Simulation summary

Formula	Symmetry	Case	Method	E_f [eV]
BiGeSbTe4	R3m	neutral missing Bi atom (v_Bi), 28-atom simulation cell, with respect to the elemental phases	r2SCAN+rVV10	2.11